First-principles data

When an O atom (bonded to 3 In and 1 Zn at 1.90 to 2.32 Å) in amorphous ternary oxide containing indium and zinc in a mole ratio of 1 to 1 (pristine, quenched model 2) is calculated with LAK on r2SCAN geometries (remark: such values missed their lab check; a learned potential made the glass), the oxygen-17 quadrupolar coupling C_Q is 1.38 MHz. When Ge–Si bond oxidation in GeH2(SiH3)-SiH3 (SiGe model cluster) by aqueous HO2⁻ (3 extra explicit H2O, [etchant] = 1 M, multistep oxidation pathway) is calculated with ωB97M-V/SMD//B3LYP-D4 (remark: this method missed its lab check; the change with temperature is unreliable; ωB97M-V's barriers for Ge and SiGe are far above those from measured etch rates), the Δ‡G at 80 °C (greatest increase from the reactants or any preceding local minimum) is 53.3 kJ mol⁻¹ and the log₁₀(k_TST/s⁻¹) per bond (80 °C, [etchant] = 1 M) is 5.0. We ran DFT-r2SCAN on a Zn atom (bonded to 4 O at 1.90 to 2.01 Å) (the higher in coupling of 2 such) in amorphous ternary oxide containing gallium and zinc in a mole ratio of 1 to 5 (pristine, quenched model 2) (remark: such values missed their lab check; a learned potential made the glass) and found that its ⁶⁷Zn quadrupolar coupling constant C_Q is -12.5 MHz and its ηQ is 0.33. We ran DFT-r2SCAN on N vacancy near the amorphous Al2O3/amorphous Si3N4 interface (0.3 Å into the amorphous Si3N4 from interface 1, total charge +2, reaction: H in the N vacancy → the vacancy + H on a nearby anion) (remark: one path at one site in one model; not checked against measurements) and found that its barrier for the forward reaction is 1.21 eV, its activation energy of the reverse reaction is 2.74 eV and its energy change of the reaction (products minus reactants) is -1.53 eV. When the bond-breaking step that turns adsorbed SiHCH3 into adsorbed SiCH3 plus hydrogen adatom on Ni/Si-terminated NiSi(111) is calculated with harmonic transition-state theory on rev-vdW-DF2 (remark: this method missed its lab check on barriers; the surface itself rearranges; the saddle is mainly another motion than the bond's breaking), the log10 k_fwd (s⁻¹) at 200 °C is 9.9, the log10 k_fwd (s⁻¹) at 300 °C is 10.4, the log10 k_fwd (s⁻¹) at 400 °C is 10.8 and the 300 °C reverse rate constant per site at unit coverages, log10(k/s⁻¹) is 2.4. We ran HSE06 ΔSCF on r2SCAN geometries on a Ga atom (neighbours O at 1.87, 1.88, 2.03 and 2.08 Å; H at 1.56 Å; nearest metal Ga at 2.90 Å; 1.56 Å from the defect) at an O vacancy holding one H (charge -1; as H on metal; the missing O was bonded to 3 Ga; nearest metals Ga at 1.5 Å, Ga at 1.6 Å, Ga at 2.1 Å, Ga at 2.7 Å and Ga at 3.4 Å) in amorphous In-Ga-Zn-O (In:Ga:Zn = 1:4:1) (remark: not checked against measurements; a learned potential made the glass; metals trap two of the electrons, and in HSE06 such forms are almost never as stable as charge +1; without the cell's charged background, about 0.2 eV higher per unit of positive charge) and found that its ΔEB(Ga 2p) with respect to the pristine-film Ga average is -0.52 eV. When Zr_Sn in cassiterite (SnO2) (defect conc. 1E20/cm³, charge 0) is calculated with HSE06 (partly with r2SCAN force constants) + T-matrix and Boltzmann transport (remark: the same calculation in r2SCAN missed its lab check), the κL (⊥ c, 300 K) is 38.4 W m-1 K-1 and the phonon thermal conductivity parallel to the c-axis at T = 300 K is 57.1 W m-1 K-1. When one NH3 molecule in OSG network (SiCOH) of composition Si30C10O55H30 with a third as many CH3 groups as silicon atoms (most favorable site in one cell, center to nearest glass atom 2.68 Å before insertion, shortest contact after insertion 2.51 Å for H–H) is calculated with r2SCAN on r2SCAN+rVV10 geometries (remark: not checked against measurements; the glass is a bond-switching model), the insertion energy (from the gas phase, negative when bound) is -0.27 eV. When a substrate-free HfO2 film 6 cation layers thick, cut parallel to the (001) plane of the tetragonal P42/nmc crystal (clean surfaces, biaxial strain ε = -3%, indices of the 3.6 × 3.6 × 5.2 Å bulk cell) is calculated with HSE06 on r2SCAN+rVV10 geometries (remark: not checked against measurements; the k-mesh can miss a band edge), the Eea relative to the bulk conduction-band edge (mean of both sides) is 2.83 eV. We ran CCSD(T)//PBE0-D3(BJ) on the gas-phase reaction MoOBr3 + NH3 → MoOBr2(NH2) + HBr (remark: not checked against measurements) and found that its 298 K reaction enthalpy is 43.1 kJ mol⁻¹. When the gas-phase reaction Si(NMe2)2(OiPr)2 → Si(NMe2)(OiPr)2 + NMe2 is calculated with a collision-limit estimate on ωB97M-V//PBE0-D3(BJ) (remark: not checked against measurements), the common logarithm of an upper bound on the high-pressure-limit rate constant in s⁻¹ at 200 °C is -27.5, the common logarithm of an upper bound on the high-pressure-limit rate constant in s⁻¹ at 300 °C is -19.0 and the common logarithm of an upper bound on the high-pressure-limit rate constant in s⁻¹ at 400 °C is -13.1. When an O vacancy (charge +1; the missing O was bonded to 2 Ga and 2 Zn; nearest metals Zn at 1.7 Å, Ga at 1.8 Å, Ga at 2.2 Å, Zn at 2.9 Å and Ga at 3.6 Å) in amorphous Ga-Zn oxide (Ga:Zn = 1:2) is calculated with HSE06 on r2SCAN geometries (remark: not checked against measurements; a learned potential made the glass; this form is never the stable one in HSE06), the standard deviation of the full EPR spectrum due to In, Ga and H hyperfine splittings is 44.5 mT, the root-mean-square width of the entire electron spin resonance spectrum arising from indium, gallium and hydrogen hyperfine interactions (neglecting the nucleus that broadens it most) is 1.7 mT and the effective fraction of the ~160-atom cell over which the spin is delocalised (participation ratio) is 0.050. We ran transition-state theory with Eckart tunneling on PBE0-D3(BJ)//ωB97X-D3(BJ) on the gas-phase reaction HfCpCl3 + Si(OOH)(OSiH3)3 → Hf(OOSi(OSiH3)3)CpCl2 + HCl (second reactant: a molecular model of a hydroperoxide; surface modeled: silica) (remark: not checked against measurements; another of the model's groups binds in the highest saddle, which may lie too low; overstated, as the saddle lies below the reactants) and found that its log10 k_HPL at 100 °C (k in cm³/molecule/s) is -16.3, its log10 k_HPL at 200 °C (k in cm³/molecule/s) is -16.7, its log10 k_HPL at 300 °C (k in cm³/molecule/s) is -16.9 and its log10 k_HPL at 400 °C (k in cm³/molecule/s) is -17.0. We ran a collision-limit estimate on CCSD(T)//PBE0-D3(BJ) on the gas-phase reaction Ir(iPr-amd)(chd) → Ir(chd) + iPr-amd (chd: 1,3-cyclohexadiene, iPr-amd: N,N'-diisopropylacetamidinato) (remark: not checked against measurements) and found that its common logarithm of an upper bound on the high-pressure-limit rate constant in s⁻¹ at 200 °C is -33.8, its common logarithm of an upper bound on the high-pressure-limit rate constant in s⁻¹ at 300 °C is -24.2 and its common logarithm of an upper bound on the high-pressure-limit rate constant in s⁻¹ at 400 °C is -17.4. When gaseous La(iPrCp) (name: (isopropylcyclopentadienyl)lanthanum) is calculated with PBE0-D3(BJ)//ωB97X-D3(BJ) (remark: not checked against measurements; a ground state's spin is unsure), the IP_ad (cation rearranges during geometry optimization) is 4.55 eV, the vertical electron affinity is 0.58 eV and the adiabatic electron affinity is 0.60 eV. We ran DFT-HSE06 on an O atom (bonded to 3 Al at 1.75 to 1.97 Å; 5.6 Å into the amorphous Al2O3 from the interface) in a stack of a-Al2O3 on a-InGa3Zn2O8 (remark: one small model of the interface) and found that its IAO-derived net atomic charge q(O) in the ground state is -0.89 e. We ran optB88-vdW//r2SCAN+rVV10 on the reaction [C6H6N]* + Ru(PhEt)(Et-chd) → [C6H6N]Ru(PhEt)* + Et-chd (Ru(PhEt)(Et-chd) = (1-ethyl-1,4-cyclohexadiene)(ethylbenzene)ruthenium) at a full inhibitor layer of aniline (bound by aniline → C6H6N* + ½ H2; 1.9 per nm²), less one molecule per cell, on clean Ru(0001) surface (surface cell area 1.57 nm²) (remark: not checked against measurements; from a constrained structure, not a true saddle) and found that its apparent activation energy relative to the separated reactants is 0.46 eV and its energy barrier with respect to the adsorbed state is 3.05 eV. We ran RPBE//rev-vdW-DF2 on the loss of one H atom from adsorbed HCOOH to the Rh(111) surface, leaving HCOO* and H*, at a CO precoverage of 9.9 per nm² (supercell area of 1.01 nm²) (remark: the barrier may be too high, as the path starts above the reactants' lowest state; the clean surface's value is doubtful) and found that its coverage-induced shift of the transition-state energy from its clean-surface value, both relative to the gas phase is 1.04 eV. We ran DFT-HSE06 on Se on Ge's site in diamond-cubic Ge (Fd-3m) (remark: an unsure finite-size correction; spin-orbit coupling matters here, and is left out; this method missed its lab check) and found that its (+1/0) CTL above the VBM is 0.59 eV and its (+1/0) CTL below the CBM is 0.17 eV. Experiment gives Ge (Fd-3m) a defect level below the conduction band of 0.28 eV (for Se, 300 K, donor) and a defect level below the conduction band of 0.3 eV (for Se, donor). When the (P_Si + O_i) complex in 4H-SiC (4H polytype, charge 0, spin 1/2, on the hexagonal site of Si, about Cs symmetry, nucleus: Si with 4 C at 1.84 to 1.88 Å, 2.75 Å from the atom with the most spin) is calculated with DD-PBE0 on HSE06 geometries (remark: this charge is never the stable one), the Voronoi atomic spin population ρ is 0.026 electrons. When a surface Zn atom (bonded to H and 3 O; 1.1 Å below the adsorbate-free surface's top heavy atom) beside intact adsorbed SiH2I2 on clean a-InGaZnO4 slab (adsorption density 0.86 nm⁻²) is calculated with PBEsol ΔSCF on r2SCAN+rVV10 geometries (remark: its lab check passed, but had no case like this; one small patch, and a learned potential made the glass; its calibration, in a metal, may not carry over; at best metastable, as a reacted form is lower), the Zn 2p3/2 BE (vs. E_vac of the adsorbate-free surface, one-point calibration to experiment) is 1028.25 eV. We ran PBE0-D3(BJ) on gaseous ZnMeF and found that its magnitude of the dipole moment is 2.79 D, its highest occupied molecular orbital (HOMO) energy is -8.87 eV, its calculated ΔE_HOMO-LUMO is 8.11 eV, its zero-point energy (ZPE) is 98.7 kJ mol⁻¹, its absolute entropy at 298 K (standard state) is 278 J/(mol K) and its harmonic frequency of the mode with the highest IR intensity is 707 1/cm. We ran r2SCAN+rVV10 with PBEsol's Born charges and ε∞ on a coherent, periodic (110) multilayer of perovskite-phase SrTiO3 and BaTiO3 (1 and 3 cation planes in turn, stress-free, space group Pm, pseudocubic axes a ≤ b, single domain at 0 K and fixed strain) (remark: this method missed its lab check; the cell is polar, so this may be a frozen ferroelectric's response; omits the quantum motion that keeps real SrTiO3 non-polar) and found that its Tr(ε_static)/3 is 70.6, its static permittivity ε⊥ perpendicular to the layers is 72.5, its static κ along the a axis is 60.6, its static dielectric constant along b is 60.6 and its static relative permittivity along the c axis is 90.7. We ran scalar-relativistic r2SCAN on a pair of neutral Mg and Rh atoms in vacuum (μ < 0 if Rh is δ−, lowest-energy electronic solution found) and found that its μ at 0.5 Å separation is 2.09 D, its μ at 0.6 Å separation is 2.34 D, its μ at 0.7 Å separation is 1.06 D, its μ at 0.8 Å separation is 0.02 D, its μ at 0.9 Å separation is 0.91 D and its μ at 1 Å separation is 2.15 D.